According to PBE0-D3(BJ)//ωB97X-D3(BJ), the gas-phase protolysis Ir(EtCp)(chd) + HI → Ir(chd)I + EtCpH (EtCpH: 1-ethylcyclopentadiene, chd: 1,3-cyclohexadiene) (remark: the same calculation in ωB97M-V missed its lab check on activation energies; the saddle lies below the separated products) has a singlet TS enthalpy relative to isolated reactants (T = 298 K) of 65.1 kJ mol⁻¹. At the r2SCAN meta-GGA level, N occupying the oxygen site in amorphous 1:4:1 In-Ga-Zn oxide (3-fold O site, pre-defect bonds to Ga of 1.80/1.81/2.03 Å) (remark: a learned potential made the glass; not checked against measurements, and a related check on crystals missed; one site in one model; includes a lasting rearrangement of the glass) shows an ε(+/-) − E<sub>v</sub> of 1.22 eV. According to rev-vdW-DF2, diffusion of subsurface N toward the Al/Sc-terminated Al<sub>3</sub>Sc(111) surface (most weakly bound atom of a 4.6 atoms/nm² N adlayer (4 per cell), the rest remaining adsorbed, from its most stable site at a depth of 2.15–4.3 Å to its most stable subsurface site within 2.15 Å of the surface) (remark: not checked against measurements) has an overall electronic energy barrier (w/o ZPVE) of 1.05 eV, a ΔE<sub>ZPE</sub> (transition state minus initial state) of -0.02 eV and a ν<sub>0</sub>(300 °C) of 7.6e+12 s⁻¹. According to transition-state theory on RPBE//r2SCAN+rVV10, the etch step H(g) → H (on its neighbour Ge), with the surface's Ge-Ge parted (the first reaction of H• near the Ge-Ge back bond of (*Ge)2(*GeCl)GeCl) on (2×1)-reconstructed Ge(100) carrying one Cl on every dimer atom (1.28 nm² surface cell) (remark: r2SCAN+rVV10 missed its lab check on barriers; a lower path may exist; another bond may react more easily; semilocal DFT tends to lower or remove radicals' barriers; the saddle may be that of another motion) has a log10(rate/s⁻¹) per free site, from the gas at 1 Torr and 25 °C of 2.7, a log10(rate/s⁻¹) per free site, from the gas at 1 Torr and 250 °C of 3.9 and a log10(rate/s⁻¹) per free site, from the gas at 1 Torr and 600 °C of 4.5. According to transition-state theory on r2SCAN+rVV10, H2 adsorbed on amorphous Al<sub>2</sub>O<sub>3</sub> (7.2 OH/nm²) after the reaction O-H* + Ru(PhEt)(Et-chd) → O-Ru(PhEt)(Et-chd·H)* (supercell area 1.11 nm², p<sub>gas</sub> = 10 Pa) (remark: not checked against measurements; one patch of a glass that a learned potential made; the slab has a lower form) has a log10 of the equilibrium fractional coverage by the intact molecule at 250 °C, ignoring reactions of -7.4. According to HSE06 ΔSCF on r2SCAN+rVV10 geometries, a Si atom (bonded to 3 C and Cl) of intact adsorbed SiMe3Cl on bare monoclinic HfO2(-111) (coverage 0.76 per nm²) (remark: not checked against measurements; at best metastable, as a reacted form is lower) has a Si 2p3/2 binding energy shift relative to Si bonded to 3 C and one Cl in gas-phase SiMe3Cl of -0.04 eV. At the scalar-relativistic MP2 level, a free pair of neutral carbon and nickel atoms (zero of energy at infinitely separated atoms, lowest electronic state obtained) (remark: not checked against measurements) shows an energy relative to the separated atoms at R = 0.8 Å of 49.87 eV and an energy relative to the separated atoms at R = 0.9 Å of 26.49 eV. At the r2SCAN+rVV10 level, a freestanding (101)-oriented rutile GeO<sub>2</sub> (P42/mnm) film 3 cation layers thick (no adsorbates) (remark: not checked against measurements; it may have no barrier to the lower form; only metastable) shows an average cation Bader charge in cation layer 1 from the surface (averaged over both surfaces) of 2.44 e and an average cation Bader charge in cation layer 2 from the surface (averaged over both surfaces) of 2.59 e. According to harmonic transition-state theory on r2SCAN+rVV10//rev-vdW-DF2, the reaction CH* → C* + H* on Co/Si-terminated CoSi(100) (remark: the same calculation in rev-vdW-DF2 missed its lab check on barriers; the surface itself rearranges; the slab's lower magnetic state isn't used) has a log10 k<sub>b</sub> (s⁻¹ per site, unit coverages) at 300 °C of 7.1. According to HSE06 ΔSCF on r2SCAN+rVV10 geometries, a Cl atom (bonded to Hf, and to Zr of the surface; one of 2 alike) of intact adsorbed HfCl4 on bare monoclinic ZrO2(-111) (coverage 0.75 per nm²) (remark: its lab check passed, but had no case like this; partly dissociated, with a bond stretched by over 18%) has a Cl 2p3/2 binding energy (referenced to the vacuum level of the adsorbate-free surface, calibrated to one measured line) of 203.60 eV. According to r2SCAN-D4//ωB97X-D3(BJ), the gas-phase dissociative electron attachment e⁻ + Sn(OH)(OiPr) → Sn(OiPr)⁻ + OH (remark: not checked against measurements) has a 0 K thermochemical threshold energy of 2.95 eV. According to LAK on r2SCAN geometries, a Ga atom (bonded to 4 O; 3.51 Å from the defect) at interstitial H (charge +1; as a hydroxyl; nearest metals Ga at 2.4 Å, Ga at 2.5 Å, Ga at 2.8 Å, Ga at 3.3 Å and Ga at 3.3 Å) in amorphous Ga2O3 (remark: such values missed their lab check; a learned potential made the glass; includes a lasting rearrangement of the glass) has a ⁷¹Ga QCC (C_Q) of -18.6 MHz. At the binary-encounter-Bethe (BEB) theory on Hartree-Fock orbitals with an ωB97M-V threshold level, gaseous InCl2(OEt) (name: dichloro(ethoxo)indium) (remark: not checked against measurements) shows a 100 eV total electron ionisation (EI) cross-section of 16.0 Å², a 200 eV total electron ionisation (EI) cross-section of 13.1 Å², a 500 eV total electron ionisation (EI) cross-section of 7.88 Å² and a 1000 eV total electron ionisation (EI) cross-section of 4.84 Å². According to PBEsol on r2SCAN geometries, Ag substituting for Ru at the I2 intrinsic stacking fault on (0001) in ruthenium metal (Ru) (#194) (remark: not checked against measurements; the reference site may not be converged) has a ΔE<sub>seg</sub> (site adjacent to the fault plane, nearest position, negative = segregation favored) of -0.605 eV. At the HSE06 on r2SCAN+rVV10 geometries level, Y-doped antipolar orthorhombic Pbca Hf<sub>0.5</sub>Zr<sub>0.5</sub>O<sub>2</sub> with 6.25% Y on the cation sites and 1.56% charge-compensating O vacancies on the O sites (coherent with the (001) plane of the polar phase at +3% biaxial strain, in its own most stable orientation, one SQS supercell (Hf<sub>15</sub>Zr<sub>15</sub>Y<sub>2</sub>O<sub>63</sub>)) (remark: not checked against measurements) shows a highest occupied electronic level measured from that of the polar Pca2_1 film, with energies lined up at the anions of -0.01 eV and a ΔE<sub>CBM</sub> vs polar Pca21 film (anion alignment) of 0.17 eV. According to HSE06 on r2SCAN+rVV10 geometries, polar Pca2₁ ZrO<sub>2</sub> with cation-site fractions of 12.5% Al and 12.5% Ta (zero stress, single Zr<sub>24</sub>Al<sub>4</sub>Ta<sub>4</sub>O<sub>64</sub> SQS cell, homogeneous polarization switching with polar and spacer layers interchanged) (remark: not checked against measurements; may be too low, as this method's own top may lie elsewhere) has a ferroelectric switching barrier of 0.8 meV per formula unit. According to transition-state theory on ωB97M-V//r2SCAN+rVV10, the reaction [C4H9O3P]H* + HfCl4 → [C4H9O3P]HfCl3* + HCl at a full inhibitor layer of butylphosphonic acid (bound by BuPO3H2 + OH* → PC4H10O3* + H2O; 0.7 per nm²) on methylated amorphous SiO2 (a model of SiOCH), with 2.8 Si-CH3 and 1.4 OH per nm² (1.45 nm² cell, gas at 10 Pa) (remark: not checked against measurements; a chelated product may be lower; no saddle was found; one patch of a glass that a learned potential made; the products lie above the transition state; the slab may have a lower form; with estimated vibrations) has a log10 of the net rate per site in s⁻¹ at 150 °C, ignoring competing reactions of 0.0, a log10 of the net rate per site in s⁻¹ at 250 °C, ignoring competing reactions of 3.1 and a log10 of the net rate per site in s⁻¹ at 350 °C, ignoring competing reactions of 4.0. According to a collision-limit estimate on r2SCAN-D4//PBE0-D3(BJ), the gas-phase reaction GaF3(NMe3) → GaF3 + NMe3 (remark: not checked against measurements) has an upper-limit estimate of log10(k<sub>∞</sub> / s⁻¹) at T = 200 °C of -1.8, an upper-limit estimate of log10(k<sub>∞</sub> / s⁻¹) at T = 300 °C of 1.7 and an upper-limit estimate of log10(k<sub>∞</sub> / s⁻¹) at T = 400 °C of 4.2. According to HSE06 (relaxed in HSE06), O-site vacancy in amorphous quaternary In–Ga–Zn–O, In:Ga:Zn = 1:1:4 (S2 (156-atom structural model)) (remark: a learned potential made the glass; not checked against measurements; the RPA puts such levels lower in energy; corrected for the glass's own relaxation) has an E<sub>CBM</sub> − ε(+2/0), each charge state in its own ground-state site of -0.36 eV. At the r2SCAN-D4//ωB97X-D3(BJ) level, the electron-induced heterolytic cleavage GeHFCl<sub>2</sub> → GeHFCl⁺ + Cl⁻ in the gas phase (remark: not checked against measurements) shows a 0 K thermochemical threshold energy of 9.03 eV. According to r2SCAN+rVV10, the etch step (*Si)2(*SiH)GeH + H2O2(g) → (*Si)2GeH(OH) + *SiH(OH) (H2O2 breaking the Ge-Si dimer bond; Ge in place of the reacting Si atom) on (2×1)-reconstructed Si(100) carrying one H on every dimer atom (1.18 nm² surface cell) has a zero-point vibrational energy correction to the adsorption energy before reaction of 0.03 eV and a ZPVE correction to ΔE<sub>rxn</sub> (product relative to separated reactants) of 0.06 eV. At the ωB97M-V//ωB97X-D3(BJ) level, the reaction AlH<sub>2</sub>(PH<sub>3</sub>)(g) → AlH<sub>2</sub>(g) + PH<sub>3</sub>(g) (remark: not checked against measurements) shows a bond dissociation energy D_0 of 0.50 eV. According to r2SCAN meta-GGA, Ti-site Si at the (113) twin boundary in the C54 phase of TiSi<sub>2</sub> (substituting on the most open Ti site, one antisite atom per 0.72 nm², with a the shortest axis and c the longest) (remark: not checked against measurements; the antisite atom relaxes over 1 Å off that site) has a segregation energy E<sub>seg</sub> (zero: solute substituting in bulk TiSi<sub>2</sub>, negative: bound) of -1.78 eV. At the PBE0-D3(BJ)/SMD//B3LYP-D4 level, the breaking of the Si–O bond by an aqueous F⁻ ion in a Si(NH<sub>2</sub>)(OH)<sub>2</sub>-OSiH<sub>3</sub> cluster representing silicon oxynitride (microsolvated by 3 extra waters, 1 mol/L etchant, associative route) (remark: this method missed its lab check) shows a ΔG‡(25 °C, largest rise from reactants or any earlier minimum) of 60.6 kJ mol⁻¹ and a log10 k (Eyring, per bond, k in s⁻¹, 25 °C, 1 M etchant) of 2.2.